Simulation summary

Formula & Symmetry & Theory & Result \\
\hline
BOS & P1 & HSE06 & calculated smallest direct gap 3.32 eV; bandgap calculated with spin–orbit coupling (SOC) 2.13 eV \\
Sc$_{2}$Pd$_{3}$Zn & P$\bar{3}$m1 & r2SCAN & colour parameter L* 70; CIE 1976 a* coordinate 9; colour coordinate b* 14; colour coordinate C* (CIELAB) 16 \\
Ce$_{3}$PdPt$_{2}$InSn$_{2}$ & Amm2 & r2SCAN & (ρλ)_max (worst transport axis) 67.4 ×10⁻¹⁶ Ω m² \\
SrWON$_{2}$ & Pmc2$_{1}$ & r2SCAN + spin-orbit coupling & VB spin splitting 4 meV; valence-band spin-splitting coefficient α 0.10 eV Å; conduction-electron spin splitting 15 meV; conduction-band spin-splitting constant α 0.16 eV Å \\
Pd$_{3}$Ag & Pmm2 & r2SCAN & magnetization 0.044 T; spin polarization P at the Fermi energy -17 % \\
HgNpSnCl$_{6}$ & P312 & r2SCAN+rVV10 & energy separation between the spin-up and spin-down valence band maxima 0.17 eV; E$_{CBM}$(opposite spin) − E$_{CBM}$ 0.54 eV \\
Y$_{2}$PtGe$_{6}$ & Amm2 & r2SCAN & avg. Bader charge (Y) 1.69 e; avg. Bader charge (Pt) -1.42 e; avg. Bader charge (Ge) -0.33 e \\
Ag$_{4}$HfF$_{10}$ & I4/m & r2SCAN & bare plasma frequency ω$_{pl}$ 0.49 eV; root-mean-square Fermi velocity 0.56 ×10⁵ m/s; product of electrical resistivity ρ and carrier mean free path λ 127 ×10⁻¹⁶ Ω m²; minimum plasma frequency 0.30 eV; ω$_{p}$,max 0.74 eV; resistivity scaling figure of merit ρλ for the best axis 61.3 ×10⁻¹⁶ Ω m² \\